Computed values

* ScNiP [P-62m]: r2SCAN meta-GGA D<sub>calc</sub> 5.37 g cm⁻³, energy of cohesion 5.25 eV per atom, DOS at E<sub>F</sub> 0.322 per eV per atom
* CaLa3Sb2 [I4mm]: r2SCAN meta-GGA D<sub>calc</sub> 5.94 g cm⁻³, energy above the lowest-energy combination of other phases 39 meV per atom, energy of cohesion 4.20 eV per atom, DOS at E<sub>F</sub> 0.89 per eV per atom
* LiNi<sub>2</sub>MnO<sub>4</sub> [Cmmm]: r²SCAN+U D<sub>calc</sub> 5.54 g cm⁻³, energy above the lowest-energy combination of other phases 29 meV per atom
* K2BiCuCl6 [R3]: r²SCAN+rVV10 D<sub>calc</sub> 3.30 g cm⁻³, energy above the lowest-energy combination of other phases 64 meV per atom, energy of cohesion 3.17 eV per atom
* Ca3Y5As4 [P-3m1], no spin: r2SCAN meta-GGA D<sub>calc</sub> 3.82 g cm⁻³, energy of cohesion 4.35 eV per atom, DOS at E<sub>F</sub> 0.583 per eV per atom
* Co<sub>2</sub>AlB<sub>2</sub> [Cmmm], spin polarization neglected: r2SCAN meta-GGA D<sub>calc</sub> 6.26 g cm⁻³, energy of cohesion 5.34 eV per atom, DOS at E<sub>F</sub> 0.642 per eV per atom
* KNbS3 [Cmc21]: r2SCAN meta-GGA D<sub>calc</sub> 2.71 g cm⁻³, energy of cohesion 4.50 eV per atom
* sulvanite copper niobium sulfide: r2SCAN meta-GGA D<sub>calc</sub> 4.14 g cm⁻³, energy above the lowest-energy combination of other phases -70 meV per atom, energy of cohesion 4.46 eV per atom
* TlAg<sub>3</sub>TiSe<sub>4</sub> [P-43m]: r²SCAN+rVV10 D<sub>calc</sub> 5.85 g cm⁻³, energy above the lowest-energy combination of other phases 42 meV per atom, energy of cohesion 3.60 eV per atom
* CaAu2Si2 [I4/mmm]: r2SCAN meta-GGA D<sub>calc</sub> 8.63 g cm⁻³, energy above the lowest-energy combination of other phases -3 meV per atom, energy of cohesion 4.15 eV per atom, DOS at E<sub>F</sub> 0.26 per eV per atom
* Ti<sub>3</sub>CdB<sub>4</sub> [P-6m2]: r2SCAN meta-GGA D<sub>calc</sub> 5.54 g cm⁻³, energy above the lowest-energy combination of other phases 32 meV per atom, energy of cohesion 5.82 eV per atom, DOS at E<sub>F</sub> 0.26 per eV per atom
* Li<sub>6</sub>Ir<sub>3</sub>Sb [P-31m]: r2SCAN meta-GGA D<sub>calc</sub> 7.71 g cm⁻³, energy above the lowest-energy combination of other phases 225 meV per atom, energy of cohesion 3.58 eV per atom, DOS at E<sub>F</sub> 0.56 per eV per atom
* Li<sub>2</sub>FeTcO<sub>6</sub> [R-3]: r²SCAN+U D<sub>calc</sub> 4.47 g cm⁻³, energy above the lowest-energy combination of other phases 146 meV per atom
* C14 zirconium dialuminide [P6<sub>3</sub>/mmc]: r2SCAN meta-GGA D<sub>calc</sub> 4.57 g cm⁻³, energy above the lowest-energy combination of other phases -55 meV per atom, energy of cohesion 4.90 eV per atom, DOS at E<sub>F</sub> 0.30 per eV per atom; vs experiment: density = 4.56 g/cm³ (C14, MgZn2 type Laves phase, calculated from X-ray cell)
* Zn<sub>2</sub>Pt<sub>3</sub>O<sub>8</sub> [R-3m]: r2SCAN meta-GGA D<sub>calc</sub> 9.34 g cm⁻³, energy of cohesion 4.14 eV per atom
* AgMgAlCl<sub>6</sub> [P312]: r²SCAN+rVV10 D<sub>calc</sub> 3.04 g cm⁻³, energy above the lowest-energy combination of other phases 27 meV per atom, energy of cohesion 3.52 eV per atom
* mercury monobromide [I4/mmm]: r²SCAN+rVV10 D<sub>calc</sub> 7.80 g cm⁻³, energy of cohesion 1.60 eV per atom; vs experiment: density = 7.51 g/cm³
* LiCa2MnH6 [Fm-3m, No. 225]: r2SCAN meta-GGA D<sub>calc</sub> 2.73 g cm⁻³, energy above the lowest-energy combination of other phases -6 meV per atom, energy of cohesion 2.83 eV per atom
* Sr2HgN [P-3m1]: r²SCAN+rVV10 D<sub>calc</sub> 6.44 g cm⁻³, energy above the lowest-energy combination of other phases 23 meV per atom, energy of cohesion 3.02 eV per atom, DOS at E<sub>F</sub> 0.33 per eV per atom
* potassium lanthanum tetrafluoride [P4/mmm]: r2SCAN meta-GGA D<sub>calc</sub> 4.11 g cm⁻³, energy above the lowest-energy combination of other phases 19 meV per atom, energy of cohesion 5.39 eV per atom
* NiThS<sub>2</sub> [P3m1]: r2SCAN meta-GGA D<sub>calc</sub> 7.17 g cm⁻³, energy above the lowest-energy combination of other phases 220 meV per atom, energy of cohesion 5.64 eV per atom
* silver gallium germanium sulfide [I-4]: r²SCAN+rVV10 D<sub>calc</sub> 4.04 g cm⁻³, energy above the lowest-energy combination of other phases -2 meV per atom, energy of cohesion 3.75 eV per atom; vs experiment: AgGaGeS4 (orthorhombic, Fdd2): density = 3.9726 g/cm³ (X-ray density)
* BiCl3 [Immm]: r²SCAN+rVV10 D<sub>calc</sub> 4.41 g cm⁻³, energy of cohesion 2.80 eV per atom; vs experiment: BiCl3 (Pna21): density = 4.75 g/cm³ (printed as specific gravity); BiCl3 (phase not stated): cohesive energy = 2.47 eV per atom (heats of formation)
* SrPdP [P-6m2]: DFT (PBEsol) D<sub>calc</sub> 5.81 g cm⁻³, DOS at E<sub>F</sub> 0.43 per eV per atom